{"compound": "IrLaCaSr2", "space_group": "P4/mmm", "system": "Vac_{Ir}[0], 30 atoms per supercell", "method": "r²SCAN", "average DOS within approximately ±0.4 eV of the Fermi level [states/eV per atom]": 0.892}
{"compound": "Ca2MgCu4Si3", "space_group": "P-4m2", "system": "Bi substituting for Si (4-fold site), 1 in 12", "method": "DFT-LDA", "average DOS within approximately ±0.4 eV of the Fermi level [states/eV per atom]": 0.399}
{"compound": "TiCuTlTe3", "space_group": "P-1", "method": "GGA-PBEsol", "average DOS within approximately ±0.4 eV of the Fermi level [states/eV per atom]": 0.383}
{"compound": "W3Mo", "space_group": "Fm-3m", "method": "GGA-PBEsol", "average DOS within approximately ±0.4 eV of the Fermi level [states/eV per atom]": 0.519, "GH [GPa]": 149.1, "E_Hill [GPa]": 386.0, "ΔE_mix vs. Im-3m Mo and Im-3m W [meV/atom]": -4.612, "Poisson's ratio (Voigt–Reuss–Hill average)": 0.294, "isotropic aggregate VP [km s⁻¹]": 5.451}
{"compound": "La2ZnO2", "space_group": "I4/mmm", "method": "GGA-PBEsol", "average DOS within approximately ±0.4 eV of the Fermi level [states/eV per atom]": 0.573}
{"compound": "Ni3PdPtFe3", "space_group": "P4mm", "system": "Ni_{Pt}[0], 32 atoms per supercell", "method": "GGA-PBEsol", "average DOS within approximately ±0.4 eV of the Fermi level [states/eV per atom]": 1.009, "spin polarisation in the vicinity of the Fermi level [%]": -47.43, "net spin magnetic moment per cell [Bohr magnetons]": 44.13, "largest single-site spin moment (m_max) [Bohr magnetons]": 2.937}
{"compound": "RuTiGe", "space_group": "Pnma", "system": "Ru_{Ti}[0], 24 atoms per supercell", "method": "r²SCAN", "average DOS within approximately ±0.4 eV of the Fermi level [states/eV per atom]": 0.515}
{"compound": "Mg3Rh2NiIn3", "space_group": "P-62m", "method": "GGA-PBEsol", "average DOS within approximately ±0.4 eV of the Fermi level [states/eV per atom]": 0.455}
{"compound": "Zr2Cu2Si2AsP", "space_group": "P4mm", "system": "Pt substituting for Cu, 1 in 8", "method": "HSE", "average DOS within approximately ±0.4 eV of the Fermi level [states/eV per atom]": 0.127}
{"compound": "Ga4InRhY", "space_group": "P4/mmm", "system": "Vac_{Y}[0], 28 atoms per supercell", "method": "r²SCAN+SOC", "average DOS within approximately ±0.4 eV of the Fermi level [states/eV per atom]": 0.318}
{"compound": "PtRu6Nb5", "space_group": "Immm", "method": "HSE", "average DOS within approximately ±0.4 eV of the Fermi level [states/eV per atom]": 0.440}
{"compound": "La3Rh9P2", "space_group": "P-3m1", "system": "neutral Rh-on-P antisite, 28-atom cell", "method": "r²SCAN", "average DOS within approximately ±0.4 eV of the Fermi level [states/eV per atom]": 0.815}
{"compound": "Hf5Si3", "space_group": "P6_3/mcm", "system": "Ga_{Si}, on 1 of 12 sublattice sites", "method": "SCAN", "average DOS within approximately ±0.4 eV of the Fermi level [states/eV per atom]": 0.451}
{"compound": "Sn2Pd9Hf", "space_group": "P4/mmm", "method": "DFT-LDA", "average DOS within approximately ±0.4 eV of the Fermi level [states/eV per atom]": 0.270}
{"compound": "austenite (elemental iron)", "system": "Al_{Fe}, on 1 of 27 sublattice sites", "method": "HISS", "average DOS within approximately ±0.4 eV of the Fermi level [states/eV per atom]": 0.477, "spin polarisation in the vicinity of the Fermi level [%]": -48.87, "net spin magnetic moment per cell [Bohr magnetons]": 79.21, "largest single-site spin moment (m_max) [Bohr magnetons]": 3.215}
{"compound": "Cr2NbSe5S", "space_group": "Cm", "method": "rev-vdW-DF2", "average DOS within approximately ±0.4 eV of the Fermi level [states/eV per atom]": 0.504, "spin polarisation in the vicinity of the Fermi level [%]": 27.67, "largest single-site spin moment (m_max) [Bohr magnetons]": 2.485, "excess enthalpy over a mechanical mixture of C2/m NbCr2Se6 and C2/m NbCr2S6 [meV/atom]": -3.693}
{"compound": "PtCa3Sr", "space_group": "Pm-3m", "system": "Ag_{Pt}, 25% Ag-doped", "method": "AM05", "average DOS within approximately ±0.4 eV of the Fermi level [states/eV per atom]": 0.730}
{"compound": "SnZn5Y6", "space_group": "C2/m", "system": "In_{Zn} (site 2 of 3), on 1 of 10 sublattice sites", "method": "r²SCAN", "average DOS within approximately ±0.4 eV of the Fermi level [states/eV per atom]": 0.633}
{"compound": "Hf5Co2Au", "space_group": "I4/mcm", "system": "Cu substituting for Au, 1 in 4", "method": "MS-PBEl", "average DOS within approximately ±0.4 eV of the Fermi level [states/eV per atom]": 0.936}
{"compound": "Cu3Ca2Ge", "space_group": "P6_3/mmc", "system": "Ga_{Ge}, on 1 of 6 sublattice sites", "method": "r²SCAN+D3(BJ)-ATM", "average DOS within approximately ±0.4 eV of the Fermi level [states/eV per atom]": 0.377}
{"compound": "CuAu2Pd5", "space_group": "Pbam", "system": "Vac_{Pd}[0] (site 1 of 3), 32 atoms per supercell", "method": "optPBE-vdW", "average DOS within approximately ±0.4 eV of the Fermi level [states/eV per atom]": 1.107}
{"compound": "Nb4O5", "space_group": "P4_2/nmc", "system": "Bi_{Nb}, on 1 of 16 sublattice sites", "method": "HSE", "average DOS within approximately ±0.4 eV of the Fermi level [states/eV per atom]": 0.180}
{"compound": "protactinium diphosphide", "space_group": "P4/nmm", "method": "rMS-RPBEl", "average DOS within approximately ±0.4 eV of the Fermi level [states/eV per atom]": 0.677}
{"compound": "GaZn2Nb", "space_group": "P4/mmm", "system": "Ge_{Ga}, on 1 of 8 sublattice sites", "method": "r²SCAN+SOC", "average DOS within approximately ±0.4 eV of the Fermi level [states/eV per atom]": 0.215}
{"compound": "Sc3SiTe2", "space_group": "C2/m", "system": "Ge_{Si}, on 1 of 6 sublattice sites", "method": "HSE", "average DOS within approximately ±0.4 eV of the Fermi level [states/eV per atom]": 0.327}
{"compound": "InNb3", "space_group": "Pm-3n", "system": "Cu_{Nb}, on 1 of 24 sublattice sites", "method": "r²SCAN", "average DOS within approximately ±0.4 eV of the Fermi level [states/eV per atom]": 1.016}
{"compound": "In6Pd6Ca", "space_group": "C2/m", "method": "GGA-PBEsol", "average DOS within approximately ±0.4 eV of the Fermi level [states/eV per atom]": 0.462}
{"compound": "NiRh3La2", "space_group": "R-3m", "method": "TM", "average DOS within approximately ±0.4 eV of the Fermi level [states/eV per atom]": 0.651}
{"compound": "Ti4Rh2Pt2CuAg3Al4", "space_group": "I-42m", "method": "r²SCAN", "average DOS within approximately ±0.4 eV of the Fermi level [states/eV per atom]": 0.552, "excess enthalpy over a mechanical mixture of P-4m2 Ti2RhPtCu2Al2 and P-4m2 Ti2RhPtAg2Al2 [meV/atom]": 5.016}
{"compound": "Mg2B", "space_group": "P-3m1", "method": "HSE", "average DOS within approximately ±0.4 eV of the Fermi level [states/eV per atom]": 0.253}
{"compound": "Sn3SiGe4", "space_group": "Amm2", "method": "vdW-DF3-opt1", "average DOS within approximately ±0.4 eV of the Fermi level [states/eV per atom]": 0.117}
{"compound": "CuNiRu", "space_group": "P3m1", "method": "GGA-PBEsol", "average DOS within approximately ±0.4 eV of the Fermi level [states/eV per atom]": 1.198}